{"compound": "TaWGeSi3", "space_group": "P4mm", "system": "neutral Si vacancy (next to 1 Ge, 4 Si, 1 Ta and 4 W), 24-atom cell, from the pure elements", "method": "PBEsol", "energy of formation [eV]": 3.31}
{"compound": "Ge11C", "space_group": "C2", "system": "neutral Ge vacancy (site 3 of 6), 24-atom cell, Ge-rich", "method": "PBEsol", "energy of formation [eV]": 0.68}
{"compound": "Ru₂Rh", "space_group": "P3̄m1, #164", "system": "neutral Ru vacancy (next to 12 Ru), 54-atom cell, Rh-rich growth conditions", "method": "r2SCAN", "remark": "doubtful", "energy of formation [eV]": 2.68}
{"compound": "Nb2MnPd9", "space_group": "P4/mmm", "system": "neutral Mn-on-Pd antisite (site 3 of 4), 24-atom cell, from the pure elements", "method": "PBEsol", "energy of formation [eV]": 0.79}
{"compound": "Ag₃GeS₄", "space_group": "Pmn2₁, #31", "system": "neutral Ge vacancy, 32 atoms per supercell, pure elements as reference", "method": "MACE-MPA-0 (machine-learned potential)", "energy of formation [eV]": 1.20}
{"compound": "SrTi₂Nb₂O₆", "space_group": "P4/mmm, #123", "system": "neutral O vacancy (4-fold site), 33 atoms per supercell, pure elements as reference", "method": "HSE06", "remark": "doubtful: it includes the strain energy of another functional's geometry", "energy of formation [eV]": 6.37}
{"compound": "Cs2CaSe2", "space_group": "C2/c", "system": "neutral Ca vacancy, 30-atom cell, from the pure elements", "method": "r2SCAN", "remark": "doubtful: it includes the strain energy of another functional's geometry", "energy of formation [eV]": 6.07}
{"compound": "La₄SbP₂Se", "space_group": "P2/m, #10", "system": "neutral O interstitial defect, 32 atoms per supercell, pure elements as reference", "method": "r2SCAN", "energy of formation [eV]": -3.56}
{"compound": "Cu₄In₃Sn", "space_group": "Pmm2, #25", "system": "neutral Sn vacancy, 32 atoms per supercell, pure elements as reference", "method": "r2SCAN", "energy of formation [eV]": 1.17}
{"compound": "LaCuAlSi₂", "space_group": "I4̄m2, #119", "system": "neutral Al vacancy, 25 atoms per supercell, pure elements as reference", "method": "r2SCAN", "energy of formation [eV]": 0.56}
{"compound": "Ru3CoNi2Al6", "space_group": "I4/mmm", "system": "neutral Al-on-Ru antisite (site 2 of 2), 24-atom cell, from the pure elements", "method": "r2SCAN", "energy of formation [eV]": 2.17}
{"compound": "HfZr₃NbN₅", "space_group": "I4mm, #107", "system": "neutral Nb on the Hf site, 50 atoms per supercell, pure elements as reference", "method": "r²SCAN+SOC", "remark": "doubtful: it includes the strain energy of another functional's geometry", "energy of formation [eV]": 1.35}
{"compound": "CaLa₃Te₄", "space_group": "Cmmm, #65", "system": "neutral Ca vacancy, 32 atoms per supercell, pure elements as reference", "method": "r²SCAN+SOC", "remark": "doubtful: it includes the strain energy of another functional's geometry", "energy of formation [eV]": 1.46}
{"compound": "MgCdSSe", "space_group": "Pm", "system": "neutral Cd vacancy (next to 1 S and 3 Se), 32-atom cell, from the pure elements", "method": "MACE-MPA-0+D3(BJ) (machine-learned potential)", "energy of formation [eV]": 2.51}
{"compound": "Ba₂CuN₂", "space_group": "I4/mmm, #139", "system": "neutral B interstitial defect, 25 atoms per supercell, pure elements as reference", "method": "PBEsol", "energy of formation [eV]": -2.51}
{"compound": "Ti₂Mn₂Ir₂ZnAl", "space_group": "P4̄m2, #115", "system": "neutral Ti vacancy (site 2 of 2), 32 atoms per supercell, pure elements as reference", "method": "PBEsol", "energy of formation [eV]": 3.08}
{"compound": "Zr₂TiGeO₈", "space_group": "Cmm2, #35", "system": "neutral Ge on the Zr site (site 1 of 2), 24 atoms per supercell, pure elements as reference", "method": "vdW-DF", "remark": "doubtful: it includes the strain energy of another functional's geometry", "energy of formation [eV]": 6.16}
{"compound": "Cd₂Hg₃ZnSe₆", "space_group": "P3m1, #156", "system": "neutral Li interstitial defect, 36 atoms per supercell, pure elements as reference", "method": "PBEsol", "remark": "doubtful", "energy of formation [eV]": -0.75}
{"compound": "double perovskite Ba₂MoNiO₆", "space_group": "Fm3̄m, #225", "system": "neutral Ni on the Mo site, 40 atoms per supercell, pure elements as reference", "method": "r2SCAN", "remark": "not the ground state", "energy of formation [eV]": 8.83}
{"compound": "Mg3AlB8", "space_group": "P6/mmm", "system": "neutral Al-on-Mg antisite (site 1 of 2), 48-atom cell, from the pure elements", "method": "SOGGA", "energy of formation [eV]": -0.21}
{"compound": "InAl₆P₇", "space_group": "I4̄m2, #119", "system": "neutral native In interstitial, 28 atoms per supercell, pure elements as reference", "method": "LDA", "remark": "doubtful: it includes the strain energy of another functional's geometry", "energy of formation [eV]": 3.36}
{"compound": "Ta₃Bi₂S₆", "space_group": "P6₃/mcm, #193", "system": "neutral He interstitial defect, 44 atoms per supercell, pure elements as reference", "method": "PBEsol", "energy of formation [eV]": 0.31}
{"compound": "CaLa₂In", "space_group": "P4/mmm, #123", "system": "neutral La on the In site, 32 atoms per supercell, pure elements as reference", "method": "WC", "remark": "doubtful: it includes the strain energy of another functional's geometry", "energy of formation [eV]": 1.73}
{"compound": "LaNiRuGe2", "space_group": "I-4m2", "system": "neutral Ru-on-Ge antisite, 25-atom cell, from the pure elements", "method": "HSE06", "remark": "doubtful: it includes the strain energy of another functional's geometry", "energy of formation [eV]": 2.39}